DFT-r2SCAN predicts that half-Heusler LiZnN has a C11 of 299 GPa, a C12 of 44.1 GPa and a C44 of 78.4 GPa.
DFT-r2SCAN gives SrLa3MgAlO8 (Amm2) a C44 of 91.3 GPa, a C55 of 92.2 GPa and a C66 of 95.7 GPa.
r2SCAN+rVV10 and r2SCAN predicts that AgAlSe2 (P-4m2) has a C11 of 99.2 GPa, a C12 of 32.1 GPa, a C13 of 54.0 GPa, a C33 of 88.6 GPa, a C44 of 17.1 GPa and a C66 of 8.1 GPa.
r2SCAN+rVV10 and r2SCAN gives Ba4GeP4 (P-43n) a C11 of 88.9 GPa, a C12 of 22.9 GPa and a C44 of 18.3 GPa.